{"compound": "vacancy-compensated Lu-doped Hf0.5Zr0.5O2 (monoclinic, P21/c) with 6.25% Lu on cation sites and 1.56% vacancies on O sites", "system": "cell and ions relaxed to zero stress, single Hf15Zr15Lu2O63 SQS cell", "method": "DFT-HSE06", "mean static dielectric constant at fixed strain": 17.9, "smallest principal component of the clamped static dielectric tensor": 15.3, "middle eigenvalue of the static dielectric tensor at fixed strain": 18.6, "ε_max^S (static, largest principal value)": 19.8}
{"compound": "m-hafnium oxide", "system": "Hf vacancy defect adjacent to Hf-site Si, charge -4, C1 symmetry, local vibrational mode: the 2nd highest of 3, mainly a stretch of O-Si", "method": "DFT-r2SCAN", "kinetic energy distribution (KED) fraction for the more strongly contributing of 2 O atoms located 1.58 Å from the defect Si": 0.53, "fraction of the mode's kinetic energy on an O atom 1.58 Å from the defect's Si (smaller fraction of 2 such atoms)": 0.28, "fraction of the mode's kinetic energy localized on the defect's Si atom": 0.17}
{"compound": "an O vacancy near the interface of SiO2 on Si0.75Ge0.25(110) strained to Si", "system": "2.6 Å into the amorphous SiO2 from interface 2, at a site bonded to 2 Si, Fermi level at the VBM of Si0.75Ge0.25, against O2 molecules", "method": "HISS", "remark": "one site in one model; probably a metastable form; not checked against measurements", "E_form(q = +2) [eV]": 6.45, "E_form(q = +1) [eV]": 7.15}
{"compound": "B atom adsorbed on Mo(321) at a B precoverage of 23.4 nm⁻²", "system": "simulation cell of 1.11 nm² in the surface plane", "method": "rev-vdW-DF2", "remark": "the layer has a lower arrangement that the search missed", "net atoms-in-molecules (AIM) charge of the adsorbate [e]": -0.23, "work function change upon adsorption, ΔΦ [eV]": -0.02, "maximum harmonic vibrational wavenumber of the adsorbate [cm⁻¹]": 783}
{"compound": "HI adsorbed on Al/Rh-terminated RhAl(110)", "method": "optB88-vdW//rev-vdW-DF2", "remark": "the same calculation in rev-vdW-DF2 missed its lab check on binding energies; some starts fell apart, so it may be short-lived", "Gibbs free energy change on adsorption (harmonic) at 200 °C and 10 Pa [eV]": 0.44, "Gibbs free energy change on adsorption (harmonic) at 300 °C and 10 Pa [eV]": 0.65, "Gibbs free energy change on adsorption (harmonic) at 400 °C and 10 Pa [eV]": 0.86}
{"compound": "diamond cubic Si", "space_group": "Fd-3m", "system": "B on Si's site next to interstitial Li, charge 0", "method": "DFT-r2SCAN", "remark": "such values missed their lab check; one k-point can split like atoms by about 0.3 eV; the frozen core may make Si's shifts 10 to 20% too large", "average change in silicon 2p binding energy from its perfect-crystal value for 3 atoms 2.1 Å from the defect center (initial-state approximation) [eV]": 0.12, "average change in silicon 2p binding energy from its perfect-crystal value for 3 atoms 3.0 Å from the defect center (initial-state approximation) [eV]": 0.18, "Si 2p EB(defective) − EB(pristine) in the initial-state picture for an atom 3.2 Å from the defect centre [eV]": 0.02, "average change in silicon 2p binding energy from its perfect-crystal value for 3 atoms 3.6 Å from the defect center (initial-state approximation) [eV]": 0.15, "Si 2p EB(defective) − EB(pristine) in the initial-state picture for an atom 4.0 Å from the defect centre [eV]": -0.03, "average change in silicon 2p binding energy from its perfect-crystal value for 3 atoms 4.7 Å from the defect center (initial-state approximation) [eV]": -0.08}
{"compound": "hydroxylated monoclinic ZrO2(-111), with 4.5 bridging OH per nm²", "system": "butanal adsorbed, 1.33 nm² cell", "method": "transition-state theory on HSE06-D3(BJ)//r²SCAN+rVV10", "remark": "not checked against measurements; includes a rearrangement of the surface", "Ea(molecular desorption, 250 °C) in the Arrhenius rate law [eV]": 1.11, "base-10 logarithm of the rate constant for desorption of the intact molecule in s⁻¹ at 150 °C": 4.7, "base-10 logarithm of the rate constant for desorption of the intact molecule in s⁻¹ at 250 °C": 7.3, "base-10 logarithm of the rate constant for desorption of the intact molecule in s⁻¹ at 350 °C": 9.0, "base-10 logarithm of the rate constant for desorption of the intact molecule in s⁻¹ at 450 °C": 10.2}
{"compound": "aqueous cleavage of the Hf-O bond of Hf(OH)3-OZr(OH)3 (a cluster model of doped or mixed HfO2) by HF2⁻", "system": "extra explicit waters: 3, etchant: 1 M, path: new group binds to the metal first", "method": "r²SCAN-D4/SMD//B3LYP-D4", "remark": "this method missed its lab check; the metal has fewer neighbors than in many solids, so may react far more easily than its film; the metal may hold too few waters; ωB97M-V's barriers on metals are below measured ones; forms with a further bridge, which can be much lower, were left out", "overall free-energy barrier ΔG‡ (25 °C, largest climb from the reactants or any earlier minimum) [kJ mol⁻¹]": 56.9, "base-10 logarithm of the per-bond Eyring rate in s⁻¹ at 25 °C and an etchant concentration of 1 mol L⁻¹": 2.8}
{"compound": "clean TiN(100)", "system": "F atom (in C4F6; bonded to C; F-C 1.35 Å; one of 2 alike) of reacted octafluorocyclobutane (split into C4F6 (on Ti) and 2 × F (on Ti)), surface coverage 0.86 nm⁻²", "method": "RPBE ΔSCF on r²SCAN+rVV10 geometries", "remark": "not checked against measurements; other products may be lower; a charge-transfer final state, so the main line may lie higher", "ΔBE(F 1s) vs. F bonded to C in C4F8(g) (adsorbate-free surface work function Φ added) [eV]": -3.29}
{"compound": "(0001) LaF3 surface", "system": "ligand transfer F* + SiBr4 → Br* + SiFBr3, which hands Br to a top La atom (originally bonded to 9 F), lateral cell area of 1.33 nm²", "method": "ωB97M-V//r²SCAN+rVV10", "remark": "r2SCAN+rVV10 missed its lab check on barriers", "activation energy Ea, referenced to the adsorbed state [eV]": 0.27, "ETS − E_separated reactants [eV]": -0.43, "transition-state energy relative to the adsorbed products [eV]": 1.12, "overall activation barrier including product desorption (maximum energy increase from any state to a subsequent one) [eV]": 0.72}
{"compound": "an isolated pair of neutral P and Rh atoms", "system": "lowest electronic state found, classical scattering by the repulsive part of the potential, by centre-of-mass energy", "method": "scalar-relativistic PBE0", "remark": "not checked against measurements", "momentum-transfer cross section at 100 eV [Å²]": 3.59, "momentum-transfer cross section at 300 eV [Å²]": 2.29, "momentum-transfer cross section at 1000 eV [Å²]": 1.17, "momentum-transfer cross section at 3000 eV [Å²]": 0.567}
{"compound": "α-cristobalite SiO2(101) with 4.9 single silanols per nm²", "system": "etch step (*O)SiF3 + COF2(g) → *OCOF + SiF4(g) (COF2 breaking the last Si-O back bond; once the site has reacted with 2 HF), 1.63 nm² cell", "method": "r²SCAN+rVV10", "zero-point energy correction to the barrier relative to the adsorbed reactant [eV]": 0.01, "zero-point vibrational energy (ZPVE) contribution to the transition state energy relative to isolated reactants [eV]": 0.03, "ΔZPE for reactant adsorption [eV]": 0.02, "ΔE_ZPE (separated reactants → separated products) [eV]": 0.01}
{"compound": "Si (Fd-3m) substitutionally doped with 1.5×10²¹ cm⁻³ N (3.12 at.%)", "system": "periodic dopant array, charge state q = 0, cell fixed to the undoped r2SCAN lattice, local symmetry 3m, no SOC", "method": "LAK on r²SCAN geometries", "remark": "not checked against measurements; another form is close in energy, and other methods may prefer it", "ΔE_VBM (doped − undoped, lowest sublevel, maj. spin) [eV]": -0.127, "share of the majority-spin VBM spectral weight carried by the lowest split level [%]": 56, "doping-induced energy shift of the second-lowest VBM sublevel, majority spin [eV]": 0.192, "spectral weight of the second-lowest-energy component of the split valence band maximum in the majority-spin channel [%]": 25}
{"compound": "isolated neutral S–V diatomic system", "system": "lowest potential curve found, separated-atom asymptote set to zero", "method": "scalar-relativistic r²SCAN", "remark": "not checked against measurements; r2SCAN's free V atom has a configuration that isn't the lowest in CCSD(T)", "interatomic potential energy U(r) at r = 0.8 Å [eV]": 179.8, "interatomic potential energy U(r) at r = 0.9 Å [eV]": 107.5, "interatomic potential energy U(r) at r = 1 Å [eV]": 65.65, "interatomic potential energy U(r) at r = 1.1 Å [eV]": 41.57, "interatomic potential energy U(r) at r = 1.2 Å [eV]": 26.27, "interatomic potential energy U(r) at r = 1.3 Å [eV]": 15.55}
{"compound": "gas-phase reaction Sn(NMe2)2 → Sn(NMe2) + NMe2", "method": "a collision-limit estimate on ωB97M(2)//PBE0-D3(BJ)", "remark": "not checked against measurements", "log10(k∞,max/s⁻¹) at 200 °C": -8.8, "log10(k∞,max/s⁻¹) at 300 °C": -3.9, "log10(k∞,max/s⁻¹) at 400 °C": -0.5}
{"compound": "wurtzite Al0.67Sc0.33N with B on 16.7% of the cation sites", "system": "(0001) film at -2% biaxial strain, one quasi-random Al24Sc16B8N48 cell, single domain", "method": "r²SCAN+rVV10", "clamped-ion piezoelectric coefficient e33 [C/m²]": -0.55, "internal-strain contribution to the piezoelectric constant e33 [C/m²]": 2.32, "C33 at fixed internal atomic coordinates [GPa]": 410}
{"compound": "SiH2(ads) on Si-terminated WSi2(112), tetragonal phase", "method": "rev-vdW-DF2", "shortest bond from adsorbate Si to surface Si [Å]": 2.27, "shortest Si-W distance (adsorbate Si, surface W) [Å]": 2.61, "Si-H bond length of the adsorbed species [Å]": 1.50}
{"compound": "the reaction CF3C(O)2CHC(O)O* → CF3C(O)O* + CHC(O)O* on Cu(111)", "method": "harmonic transition-state theory on RPBE//rev-vdW-DF2", "log10(k1/s⁻¹), forward step, T = 200 °C": 9.1, "log10(k1/s⁻¹), forward step, T = 300 °C": 10.0, "log10(k1/s⁻¹), forward step, T = 400 °C": 10.6, "log10 of the reverse reaction rate per site in s⁻¹ at unit coverages and 300 °C": -1.4}
{"compound": "monoclinic (P21/c) Hf0.5Zr0.5O2 with Al on 12.5% of the cation sites and compensating vacancies on 3.12% of the O sites", "system": "clamped to the polar phase's (001) plane at -2% biaxial strain, in its own lowest orientation, one quasi-random Hf14Zr14Al4O62 cell", "method": "r²SCAN+rVV10", "effective coordination number of Al": 5.5, "average bond length of Al [Å]": 1.908, "effective coordination number of Hf": 6.4, "average bond length of Hf [Å]": 2.097, "effective coordination number of Zr": 6.4, "average bond length of Zr [Å]": 2.116}
{"compound": "rutile SnO2", "space_group": "P42/mnm", "system": "interstitial Al", "method": "DD-RSH-CAM", "remark": "a further charge may be stable; a lower state may be missing; this method missed its lab check", "maximum stable charge state [e]": 3, "lower limit of the stable charge states [e]": 0.00}
{"compound": "pristine ruthenium (0001) substrate", "system": "surface Ru atom (bonded to 9 Ru, and to 2 O of the adsorbate; 0.1 Å above the adsorbate-free surface's top heavy atom) beside the adsorbed product of the step RuO4 → RuO3* + O*, surface coverage 0.99 nm⁻²", "method": "r²SCAN on r²SCAN+rVV10 geometries", "remark": "the product may have lower forms", "ground-state QTAIM charge of Ru [e]": 0.40, "net Bader charge of the core-ionized ruthenium atom, core-hole charge included [e]": 0.08}
{"compound": "amorphous form of Ga2O3", "system": "Ga atom (bonded to 6 O; 3.27 Å from the defect) at an O vacancy holding two H (charge +2; as one H on metal and a hydroxyl; the missing O was bonded to 3 Ga; nearest metals Ga at 1.8 Å, Ga at 1.8 Å, Ga at 2.6 Å, Ga at 3.1 Å and Ga at 3.5 Å)", "method": "HSE06 on r²SCAN geometries", "remark": "such values missed their lab check; a learned potential made the glass", "gallium-71 quadrupolar coupling C_Q [MHz]": 7.5}
{"compound": "gaseous BCl2(OPh)", "system": "name: dichloro(phenoxy)borane", "method": "ωB97X-D3(BJ)", "zero-point energy [eV]": 2.812}
{"compound": "indium gallium oxide (amorphous, 1 In per 5 Ga)", "system": "O atom (bonded to 3 Ga; 2.56 Å from the defect) at an O vacancy holding two H (charge 0; as two H on metals; the missing O was bonded to 1 In and 3 Ga; nearest metals Ga at 2.1 Å, Ga at 2.1 Å, In at 2.3 Å, Ga at 2.8 Å and In at 3.5 Å)", "method": "DFT-r2SCAN", "remark": "such values missed their lab check; a learned potential made the glass", "¹⁷O NMR quadrupolar coupling parameter C_Q [MHz]": 6.24, "quadrupolar asymmetry parameter ηQ": 0.57}
{"compound": "gaseous HfCl2", "system": "name: hafnium dichloride", "method": "CCSD(T)//ωB97X-D3(BJ)", "remark": "not checked against measurements", "anion vertical electron detachment energy (VEDE) [eV]": 1.47}
{"compound": "gas-phase dissociative ionization e⁻ + SnMe2(SiH3) → SnMe2⁺ + SiH3 + 2 e⁻", "method": "ωB97M-V//ωB97X-D3(BJ)", "remark": "not checked against measurements", "thermochemical threshold at 0 K [eV]": 9.31}
{"compound": "MoSi2", "space_group": "I4/mmm", "system": "C11b structure, under a constant hydrostatic pressure of 8 GPa, in tension along [100], other stresses relaxed, stress and strain counted from the hydrostatic state", "method": "DFT-r2SCAN", "transverse strain ε_[010] under an applied tensile strain of 1% [%]": -0.3, "transverse strain ε_[010] under an applied tensile strain of 2.5% [%]": -0.7, "transverse strain ε_[010] under an applied tensile strain of 5% [%]": -1.3, "transverse strain ε_[010] under an applied tensile strain of 7.5% [%]": -1.8, "transverse strain ε_[010] under an applied tensile strain of 10% [%]": -2.4, "transverse strain ε_[010] under an applied tensile strain of 12.5% [%]": -3.0}
{"compound": "a-InGaZnO4 (cooling rate 3 K/ps)", "system": "In atom (bonded to 6 O; 2.82 Å from the defect) at interstitial H (charge -1; as a hydroxyl; nearest metals Zn at 2.3 Å, Ga at 2.3 Å, In at 2.5 Å, Ga at 2.8 Å and In at 2.8 Å)", "method": "LAK on r²SCAN geometries", "remark": "such values missed their lab check, which had only other elements; a learned potential made the glass; it may ionize in a larger cell; metals trap two of the electrons, and in HSE06 such forms are almost never as stable as charge +1", "¹¹⁵In quadrupole coupling C_Q (eQV_zz/h) [MHz]": 202}
{"compound": "aqueous cleavage of the Zn-O bond of Zn(OH)(H2O)2-OGa(OH)2(H2O) (a cluster model of an oxide of In, Ga, Zn or Sn, such as IGZO or ITO) by acid hydrolysis with H3O⁺", "system": "extra explicit H2O: 3, etchant: 1 mol/L, reaction type: hydrolysis", "method": "ωB97M-V/SMD//B3LYP-D4", "remark": "this method missed its lab check; includes the metal's uptake of water; the metal may hold too few waters; forms with a further bridge, which can be much lower, were left out", "relative Gibbs energy of the pre-reactive complex (25 °C, separated reactants as zero) [kJ mol⁻¹]": -57.6, "ΔGTS relative to the free reactants for Zn–O bond scission at 25 °C [kJ mol⁻¹]": -36.5, "product-complex free energy at 25 °C, referenced to the free reactants [kJ mol⁻¹]": -37.2}
{"compound": "amorphous In-Ga-Zn-O (In:Ga:Zn = 5:1:3)", "system": "O atom (bonded to 2 In and 2 Zn at 2.05 to 2.19 Å), defect-free, melt-quenched sample 1", "method": "r²SCAN with semicore states", "remark": "such values missed their lab check; a learned potential made the glass; the sign means little, as η is near 1", "¹⁷O NMR quadrupolar coupling parameter C_Q [MHz]": 2.44}
{"compound": "5-layer stack of BN in Ab Ca Bc Cb Ba stacking", "system": "stacking listed bottom to top, anions in uppercase", "method": "r²SCAN+rVV10", "remark": "not checked against measurements", "conduction band minimum at M relative to the top vacuum level [eV]": -1.169, "projected weight of the lowest-energy conduction band state on layer 1 from the bottom [%]": 29, "projected weight of the lowest-energy conduction band state on layer 2 from the bottom [%]": 36, "projected weight of the lowest-energy conduction band state on layer 3 from the bottom [%]": 25, "projected weight of the lowest-energy conduction band state on layer 4 from the bottom [%]": 9, "projected weight of the lowest-energy conduction band state on layer 5 from the bottom [%]": 2}
{"compound": "surface reaction CH2C(O)CHCCHC_ads → CCHCCHCO_ads + CH2_ads over Rh(111)", "method": "r²SCAN+rVV10//rev-vdW-DF2", "remark": "not checked against measurements; the slab's lower magnetic state isn't used", "reaction energy with each species adsorbed separately [eV]": 0.15}